Simulation summary

Q: What does DFT-HSE06 give for the point defect In<sub>Al</sub> in cubic double perovskite Sr<sub>2</sub>AlTaO<sub>6</sub> (site fraction 1/4)?
A: The computed E<sub>gap</sub> (HOMO-LUMO) is 5.269 eV.

Q: What does DFT-r2SCAN give for the point defect v<sub>I</sub><sup>0</sup> in Rb<sub>4</sub>AuICl<sub>2</sub> (space group #10) (relative to the pure elements, supercell of 32 atoms)?
A: The formation energy E<sub>f</sub> is 3.85 eV.

Task: estimate the DFT-PBEsol result for Zr<sub>6</sub>ZnSb<sub>2</sub> (space group #189).
Answer: K<sub>0</sub> 120 GPa

Task: estimate the DFT-HSE06 result for SiSn (space group C2).
Answer: mean atomic volume 26.5 Å³ per atom

Q: What does DFT-r2SCAN give for the point defect v<sub>S</sub><sup>0</sup> (site 6 of 6) in Zn<sub>7</sub>S<sub>6</sub>Se (space group #160) (relative to the pure elements, supercell of 42 atoms)?
A: The formation energy E<sub>f</sub> is 4.08 eV.

Task: estimate the DFT-HSE06 result for the (10-10) surface of SrNiCu<sub>2</sub> (space group #166) (slab thickness = 3.6 Å).
Answer: electronic DOS in a window of about ±0.2 eV centered on the Fermi energy 0.653 states/eV per atom

Task: estimate the rMS-RPBEl result for HfRh<sub>2</sub>Cu (space group #123).
Answer: electronic DOS in a window of about ±0.4 eV centered on the Fermi energy 0.831 states/eV per atom

Task: estimate the DFT-r2SCAN result for YScAu<sub>2</sub>Ga<sub>2</sub> (space group #164).
Answer: lattice parameter along the a axis 4.431 Å, unit cell dimension c 6.901 Å, ρ<sub>calc</sub> 9.443 g cm⁻³, average nearest-neighbor distance ⟨d<sub>NN</sub>⟩ 2.732 Å and minimum atomic pair distance r<sub>min</sub> 2.558 Å

Task: estimate the DFT-HSE06 result for GaAl4AsSb4 (space group R3m).
Answer: computed minimum vertical band gap 0.407 eV and direction-averaged hole mass m<sub>h</sub> (harmonic mean) 0.170 mₑ

Q: What does optB86b-vdW give for Ga substituting for Mn in MnCo2Ge (space group Fm-3m) (1 in 8) (remark: doubtful: it includes the strain energy of another functional's geometry)?
A: The substitutional energy is 0.20 eV.

Q: What does r2SCAN+rVV10 give for the (110) surface of Ta2Nb2Ru (space group I4/mmm) (9.0 Å film)?
A: The vacuum work function is 4.62 eV.

Q: What does DFT-HSE06 give for H substituting for O in ZrSiO4 (space group I41/amd) (1 in 24)?
A: The substitutional energy is 6.64 eV.